Within DFT (r2SCAN), a neutral H interstitial in Mg14GaSn (Amm2) (32-atom cell) is found to have a density of states within about 0.4 eV of the Fermi level of 0.357 states/eV per atom. CuZrGe (Pnma) was studied in r²SCAN+SOC, where its density of states within about 0.4 eV of the Fermi level equals 0.411 states/eV per atom. Within HSE12s, FeRuCaP2 (I-4m2) is found to have a density of states within about 0.4 eV of the Fermi level of 0.268 states/eV per atom. Cr2Mo (P63/mmc) was studied in DFT-PBEsol, where its density of states within about 0.4 eV of the Fermi level equals 1.331 states/eV per atom. Within DFT-PBEsol, a neutral missing Ir atom (site 2 of 3) in ZnIr5W4 (P4/mmm) (calculated in a cell of 40 atoms) is found to have a density of states within about 0.4 eV of the Fermi level of 0.518 states/eV per atom. InSc6S4 (P21/m) was studied in BEEF-vdW, where its density of states within about 0.4 eV of the Fermi level equals 0.613 states/eV per atom. Within DFT (r2SCAN), Sn2In2Cu (C2/c) is found to have a density of states within about 0.4 eV of the Fermi level of 0.397 states/eV per atom. Within DFT-PBEsol, substitutional P on the Se site (next to 1 Ge, 3 Li and 2 Zr) in Li2GeZrSe4 (P2/m) (substituted fraction x = 1/16) is found to have a density of states within about 0.4 eV of the Fermi level of 0.166 states/eV per atom. Substitutional Cd on the Ca site in CuCaBN (P4/nmm) (substituted fraction x = 1/8) was studied in hybrid DFT (HSE06), where its density of states within about 0.4 eV of the Fermi level equals 0.222 states/eV per atom. Within r²SCAN+SOC, substitutional Bi on the Si site (next to 1 Rh, 1 Si and 7 Y) in RhY3Si3 (P-1) (substituted fraction x = 1/12) is found to have a density of states within about 0.4 eV of the Fermi level of 0.518 states/eV per atom. A neutral In interstitial in La3Rh2In3 (P31m) (24-atom cell) was studied in DFT-PBEsol, where its density of states within about 0.4 eV of the Fermi level equals 0.663 states/eV per atom. Substitutional Bi on the Sn site (12-fold site) in Sn2Pt5 (P4/mmm) (12.5% Bi-doped) was studied in rev-vdW-DF2, where its density of states within about 0.4 eV of the Fermi level equals 0.323 states/eV per atom. Within mBEEF, Cd substituting for Al in Nb5Al (C2/m) (1 in 4) is found to have a density of states within about 0.4 eV of the Fermi level of 0.913 states/eV per atom. RuTiBa2O6 (I4/mmm) was studied in DFT (r2SCAN), where its density of states within about 0.4 eV of the Fermi level equals 0.225 states/eV per atom, its spin polarisation near the Fermi level equals -98.10 % and its largest spin moment on one atom equals 1.249 μB. Within DFT-PBEsol, substitutional Al on the Ge site in Ga4Cu3Sr2Ge (P-4m2) (substituted fraction x = 1/4) is found to have a density of states within about 0.4 eV of the Fermi level of 0.398 states/eV per atom. NbTa2Sc3C6 (C2/m) was studied in MS-PBEl, where its density of states within about 0.4 eV of the Fermi level equals 0.152 states/eV per atom. A neutral native Ag interstitial in Al9CuAg2 (P-3) (calculated in a cell of 36 atoms) was studied in DFT (LDA), where its density of states within about 0.4 eV of the Fermi level equals 0.342 states/eV per atom. Within r²SCAN+rVV10, Si substituting for Pt in L10 CoPt (P4/mmm) (1 in 16) is found to have a density of states within about 0.4 eV of the Fermi level of 0.791 states/eV per atom, a spin polarisation near the Fermi level of -64.53 %, a net spin moment of the cell of 38.01 μB and a largest spin moment on one atom of 2.176 μB. Within DFT-PBEsol, substitutional Cd on the Pd site (next to 4 Cu, 5 Pd and 3 Y) in Cu5Pd5Y2 (Pmmm) (substituted fraction x = 1/10) is found to have a density of states within about 0.4 eV of the Fermi level of 0.383 states/eV per atom. Within hybrid DFT (HSE06), substitutional Al on the Mg site in Pd2Mg4Ca (P42/mnm) (substituted fraction x = 1/16) is found to have a density of states within about 0.4 eV of the Fermi level of 0.354 states/eV per atom. Substitutional Ta on the Zr site in Pt2ZrSe4Te2 (P3m1) (substituted fraction x = 1/4) was studied in vdW-DF2, where its density of states within about 0.4 eV of the Fermi level equals 0.346 states/eV per atom. Sc4GeSe3 (I4/mmm) was studied in DFT (LDA), where its density of states within about 0.4 eV of the Fermi level equals 0.440 states/eV per atom. Within DFT-PBEsol, Sn substituting for Cr (12-fold site) in LaCrOSe2 (C2/m) (1 in 6) is found to have a density of states within about 0.4 eV of the Fermi level of 0.125 states/eV per atom, a spin polarisation near the Fermi level of 20.64 %, a net spin moment of the cell of 14.29 μB and a largest spin moment on one atom of 2.873 μB. A neutral Co vacancy in ScHfCo4 (F-43m) (24-atom cell) was studied in DFT (r2SCAN), where its density of states within about 0.4 eV of the Fermi level equals 0.825 states/eV per atom, its spin polarisation near the Fermi level equals -35.22 %, its net spin moment of the cell equals 15.04 μB and its largest spin moment on one atom equals 1.393 μB.